Computed values

When the (11-20) surface plane of NiAs-type CrSb (8.0 Å slab) is calculated with SevenNet-0 (machine-learned potential), the surface energy γ is 0.90 J m⁻².
When the (010) surface plane of Au1 Pd1 Sn8 (No. 21) (11.6 Å slab) is calculated with PET-OMAD-S (machine-learned potential), the surface energy γ is 0.39 J m⁻².
We ran LDA on the (110) surface plane of Au1 Mn1 Zn2 (No. 123) (5.9 Å slab) (remark: doubtful: it includes the strain energy of another functional's geometry) and found that its surface energy γ is 2.02 J m⁻².
When the (010) surface plane of Al3 Ga2 (No. 12) (10.3 Å slab) is calculated with r2SCAN (remark: doubtful: it includes the strain energy of another functional's geometry), the surface energy γ is 0.86 J m⁻².
When the (11-20) surface plane of S1 Se1 Sn2 (No. 166) (4.1 Å slab) is calculated with MS2 (remark: doubtful: it includes the strain energy of another functional's geometry), the surface energy γ is 0.15 J m⁻².
We ran PBE on the (11-20) surface of Ge2STe (R3m) (8.0 Å film) (remark: doubtful: it includes the strain energy of another functional's geometry) and found that its surface energy γ is 0.11 J m⁻².
We ran r²SCAN+rVV10 on the (010) surface plane of Ag2 Ni3 Sn2 (No. 8) (10.0 Å slab) (remark: doubtful: it includes the strain energy of another functional's geometry) and found that its surface energy γ is 1.38 J m⁻².
When the (010) surface plane of Al2 As3 Ga1 In1 Sb1 (No. 8) (10.4 Å slab) is calculated with LDA (remark: doubtful: it includes the strain energy of another functional's geometry), the surface energy γ is 0.73 J m⁻².
When the (001) surface plane of Cu3 Ni2 (No. 12) (11.8 Å slab) is calculated with EAM (force field), the surface energy γ is 2.86 J m⁻².
When the (001) surface plane of In1 N3 Sc2 (No. 71) (9.7 Å slab) is calculated with PBE, the surface energy γ is 2.45 J m⁻².
We ran PBEsol on the (010) surface plane of Ni1 Pt1 Si2 (No. 26) (11.7 Å slab) (remark: doubtful: it includes the strain energy of another functional's geometry) and found that its surface energy γ is 2.43 J m⁻².
When the (11-20) surface of Mg2ZnO3 (P-3m1) (9.0 Å film) is calculated with PBEsol, the surface energy γ is 2.03 J m⁻².
We ran PBE on the (11-20) surface plane of Ca1 Cu2 Sn2 Zr1 (No. 160) (9.0 Å slab) and found that its surface energy γ is 1.20 J m⁻².
When the (010) surface plane of α-V2O5 (17.4 Å slab) is calculated with LDA, the surface energy γ is 0.86 J m⁻².
When Fe (bcc, Im-3m) is measured, the mean surface energy is 2.1 J/m². We ran PBEsol on the (001) surface of Fe (Fm-3m) (8.5 Å film) (remark: doubtful) and found that its surface energy γ is 2.93 J m⁻².
We ran SevenNet-l3i5 (machine-learned potential) on the (010) surface plane of Mg2 S1 Te1 (No. 8) (6.5 Å slab) and found that its surface energy γ is 0.36 J m⁻².